First-principles data

formula, symmetry, system, functional, remark, energy relative to the Cmc21 order [meV/atom]
InSbTe3, "Cm, #8", -, vdW-DF-C09, doubtful: it includes the strain energy of another functional's geometry, 2.042
NaSnBr3, "P1, #1", Cm order with 57% unlike pairs, rev-vdW-DF2, -, 0.417